Calculated properties

DFT (PBEsol) gives AuAlSe2 in P2/c a bulk elastic modulus of 64 GPa.